[BEEF-vdW] C1 Ge1 Si1 in Cm: electronic DOS in a window of about ±0.2 eV centered on the Fermi energy = 0.100 states/eV per atom
[mBEEF] Ga5 P4 Sb1 in Cm (remark: doubtful: it includes the strain energy of another functional's geometry): enthalpy of formation = -0.37 eV atom⁻¹
[PBEsol] Ag2 Au3 Zn2 in C2/m, (001) surface, 12.6 Å film (remark: doubtful): electronic DOS in a window of about ±0.2 eV centered on the Fermi energy = 0.315 states/eV per atom
[PET-OMat-S (machine-learned potential)] Bi1 Mn1 Pd5 in P4/mmm, neutral V_Pd (12-fold site), 28-atom cell, from the pure elements: ΔEf = 1.46 eV
[GAM] Al1 Ga3 Li2 Sc4 in Amm2 (remark: doubtful: it relaxed to a cell whose proportions differ from the given one's by over 8%): enthalpy of formation = -0.23 eV atom⁻¹
[r2SCAN] F6 Hf1 Mn1 in Fm-3m, neutral Mn_Hf, 32-atom cell: theoretical largest Eg near the Fermi energy = 0.925 eV, theoretical energy gap between occupied and unoccupied states = 0.586 eV
[LAK] wakefieldite (yttrium orthovanadate) (remark: doubtful: it includes the strain energy of another functional's geometry): enthalpy of formation = -3.36 eV atom⁻¹
[r2SCAN] Al1 Au5 Mg4 in P4/mmm, neutral V_Au (site 1 of 3), 40-atom cell (remark: doubtful): electronic DOS in a window of about ±0.4 eV centered on the Fermi energy = 0.249 states/eV per atom
[N12] Pd1 Sb2 U1 in P4/nmm: electronic DOS in a window of about ±0.4 eV centered on the Fermi energy = 1.678 states/eV per atom, maximum atom-resolved spin moment = 2.069 μ_B
[PBEsol] Bi1 Ca1 Cu1 in P6_3mc: electronic DOS in a window of about ±0.2 eV centered on the Fermi energy = 0.073 states/eV per atom, Voigt–Reuss–Hill shear modulus = 34.76 GPa, Hill Young's modulus EH = 85.89 GPa, elastic stiffness coefficient c11 = 114.3 GPa, elastic stiffness coefficient c12 = 45.05 GPa, elastic stiffness coefficient c13 = 33.80 GPa
[PBEsol] Al1 As4 S16 Sc3 in I-4 (remark: doubtful): harmonic average of the effective mass of holes over crystal directions = 1.171 m₀
[PBEsol+DMFT] YFe2Ga2C in P4/mmm, Lu substituting for Y, 1 in 4: largest paramagnetic-state d-shell local moment at long times = 0.440 μ_B, largest instantaneous d-shell magnetic moment = 1.783 μ_B
[PBEsol] Ag3 Si1 Te4 in Pmn2_1, (010) surface, 7.6 Å film: electronic DOS in a window of about ±0.2 eV centered on the Fermi energy = 0.303 states/eV per atom
[HSEsol] ScOsGe in P-62m, (10-10) surface, 18.0 Å film: electronic DOS in a window of about ±0.2 eV centered on the Fermi energy = 0.195 states/eV per atom
[PBEsol] diniobium carbide in P-3m1, Si_C, 1 in 9: energy of substitution = 3.00 eV
[HSE06] Nb3 S4 in P6_3/m: electronic DOS in a window of about ±0.4 eV centered on the Fermi energy = 0.318 states/eV per atom